First-principles data

DFT (PBE) run on zirconium tantalum germanide ZrTaGe₂ (Pmm2), uniaxial [010] strain of -2.4% finished: mean atomic volume = 18.3 Å^3/atom
PBE+rVV10L run on TaPF (P3m1) finished: DOS near E_F (about ±0.2 eV) = 0.631 states/eV per atom, average band velocity magnitude at E_F = 3.841 10⁵ m/s
DFT (PBEsol) run on gallium aluminum arsenide Ga₄Al₃As₇ (R3m) finished: mean atomic volume = 22.8 Å^3/atom
r²SCAN+D3(BJ) run on Janus SnSSe, under biaxial strain of +0.5% in the (0001) plane finished: computed min. direct gap = 1.789 eV
DFT (PBEsol) run on Ga₂AlP₂Sb (Imm2), under biaxial strain of -1.5% in the (001) plane finished: a = 3.950 Å, unit-cell parameter b = 3.952 Å, unit-cell edge length c = 17.26 Å, density = 4.314 g/cm3, average nearest-neighbor distance ⟨d_NN⟩ = 2.411 Å, smallest first-neighbour distance of gallium = 2.377 Å
DFT (PBE) run on Nb-Mn compound NbMn (R3̄m), [11̄00], [0001] shear strain component = +1.5% finished: average nearest-neighbor distance ⟨d_NN⟩ = 2.579 Å, smallest first-neighbour distance of manganese = 2.579 Å, d_max from Mn to its first coordination shell = 2.608 Å
rev-vdW-DF2 run on chromium selenide CrSe₂ (P6₃/mmc), under biaxial strain of -2% in the (0001) plane finished: frequency of the lowest Γ-point optical mode (negative values denote imaginary frequencies) = 29.63 cm^-1
DFT (PBEsol) run on hafnium tungsten zirconium carbide Hf₃W₃Zr₂C₄ (P3m1), under biaxial strain of +3.6% in the (0001) plane finished: ε_⊥ (normal to the (0001) plane) = -2.252 %